First-principles data

## LiSrAs(010) (space group Pnma), 9.0 Å thick film
DFT-HSE06 results
average nearest-neighbor distance: 2.746 Å
distance between the top and bottom atomic planes of the slab: 8.749 Å
minimum distance between any two atoms: 2.560 Å

## ZrTiTe₃(010) (space group P2₁/m), 5.7 Å thick film
DFT (LDA) results
remark: doubtful: it includes the strain energy of another functional's geometry
E_surf: 0.81 J/m²

## AuAg4 (space group R-3m), (10-11) surface, 4.9 Å film
vdW-DF-C09 results
density of electronic states g(E) within roughly 0.2 eV on either side of the Fermi level: 0.270 states/eV per atom

## SrPdZn (space group Pnma)
SOGGA results
ΔEf: -0.46 eV atom⁻¹

## HfRhNiSn (space group F-43m), (110) surface, 6.7 Å film
DFT-r2SCAN results
E_surf: 1.47 J/m²

## Hf₂TaTe₆ (space group C2/m)
DFT-r2SCAN results
remark: doubtful: it includes the strain energy of another functional's geometry
ΔEf: -0.76 eV atom⁻¹

## ScRhNiZn (space group F-43m), Pd substituting for Ni, 1 in 8
rev-vdW-DF2 results
remark: doubtful: it includes the strain energy of another functional's geometry
energy of substitution: -0.72 eV

## HMnCl₃ (space group P1̄), two-dimensional (2D) nanosheet, 2-layer slab
rVV10 results
remark: not the ground state
ionization potential (IP): 6.14 eV